| compound | symmetry | case | functional | shortest Hf-Hf distance (among the unstrained crystal's neighbours, at the highest stress) [Å] | longest Hf-Hf distance (among the unstrained crystal's neighbours, at the highest stress) [Å] |
|---|---|---|---|---|---|
| hafnium | P63/mmc, hexagonal | in shear on (0001) along [1-100], other stresses relaxed | r2SCAN | 2.96 | 3.47 |